| Compound | Space group | Case | Theory | Remark | Result |
|---|---|---|---|---|---|
| Zr2Al | I4/mcm | - | RPBE | not checked against measurements | G/A (ballistic) across (001) 0.678 ×10¹⁵ S/m²; G/A (ballistic) across (100) 0.514 ×10¹⁵ S/m²; G/A (ballistic) across (110) 0.515 ×10¹⁵ S/m²; G/A (ballistic) across (101) 0.671 ×10¹⁵ S/m²; G/A (ballistic) across (111) 0.642 ×10¹⁵ S/m²; orientation-averaged ballistic conductance per unit area 0.602 ×10¹⁵ S/m² |
| LaNi₄Si | Cmmm | r²SCAN meta-GGA geometry, axes labelled b, a, c from longest to shortest | LAK | - | G/A (ballistic) across (111) 0.588 ×10¹⁵ S/m² |
| L12 YPd₃ | - | r2SCAN-relaxed structure | HSE06 | - | G/A (ballistic) across (001) 0.414 ×10¹⁵ S/m²; G/A (ballistic) across (110) 0.446 ×10¹⁵ S/m²; G/A (ballistic) across (111) 0.474 ×10¹⁵ S/m² |
| base-centered orthorhombic (BCO) TiNi | - | geometry optimized at the r²SCAN level, axis convention a < c < b | PBEsol | - | G/A (ballistic) across (001) 0.374 ×10¹⁵ S/m²; G/A (ballistic) across (100) 0.374 ×10¹⁵ S/m²; G/A (ballistic) across (010) 0.330 ×10¹⁵ S/m²; G/A (ballistic) across (110) 0.372 ×10¹⁵ S/m²; G/A (ballistic) across (101) 0.407 ×10¹⁵ S/m²; G/A (ballistic) across (011) 0.364 ×10¹⁵ S/m² |